When unstrained GaAs (F-43m) is measured, the transverse speed of sound is 3.35 km/s (single crystal, 300 K, piezoelectrically active shear mode). When unstrained GaAs (cubic, F-43m) is measured, the Debye temperature is 344 K.
Q: What does PBEsol give for zinc-blende GaAs (space group F-43m) (-1% uniaxial strain along [110])?
A: The transverse speed of sound in a polycrystal is 2.849 km/s and the elastic Debye temperature is 333.2 K.